First-principles data

Within r2SCAN, an interstitial O2 molecule in amorphous InGaZnO4 (cooled at 270 K/ps) (at a site beside a void where it rests at charge 0 as a triplet O2 molecule, with O bonded to no metal, and O bonded to no metal) (remark: a learned potential made the glass; not checked against measurements, and a related check on crystals missed; one site in one model) is found to have an effective correlation energy U of -0.05 eV.
the Si_C defect near the polar-face SiO₂/4H-SiC interface (0.4 Å into the 4H-SiC from interface 2, the C face, (000-1), of 4H-SiC against SiO2, at a site bonded to 4 Si) was studied in HSE06 (remark: one site in one model; includes a wider rearrangement of the stack; this method missed its lab check), where its effective correlation energy U (charge +1) equals 1.43 eV.